DFT results

formula & space group & observed & theory & bulk modulus K [GPa] \\
\hline
InZnS$_{2}$ & P-3m1 & - & r2SCAN+rVV10 & 65 \\
BiLi$_{7}$S$_{2}$ & C2/m & - & r2SCAN+rVV10 & 34 \\
LaSb$_{2}$Se & P4/nmm & - & r2SCAN+rVV10 & 65 \\
In$_{2}$CuAsS$_{2}$ & I-4m2 & - & DFT (r2SCAN) & 67 \\
Al$_{4}$LiFrSb$_{2}$Te$_{4}$ & I-4m2 & - & r2SCAN+D4 & 35 \\
Mo$_{3}$LiB$_{8}$ & C2/m & - & DFT (r2SCAN) & 272 \\
AcO & P-3m1 & - & r2SCAN+rVV10 & 51 \\
β-GaCo & - & - & DFT (r2SCAN) & 186 \\
TiInLaO$_{5}$ & Pnma & - & DFT (r2SCAN) & 123 \\
TlBi2Te4 & R-3m & - & r2SCAN+rVV10 & 34 \\
Hf$_{3}$MgBa$_{4}$O$_{11}$ & Pmmm & - & DFT (r2SCAN) & 145 \\
Al$_{2}$PtNa$_{2}$ & R-3m & - & DFT (r2SCAN) & 61 \\
InZrCo$_{2}$ & Fm-3m & - & DFT (r2SCAN) & 136 \\
delta-Ga$_{2}$O$_{3}$ & - & Ga2O3 (β, C2/m): bulk modulus 185 GPa (single crystal) & DFT (r2SCAN) & 213 \\
Al$_{7}$MnTa$_{4}$ & R-3m & - & DFT (r2SCAN) & 166 \\
CdSc4Hf(AsO4)6 & Imm2 & - & DFT (r2SCAN) & 161 \\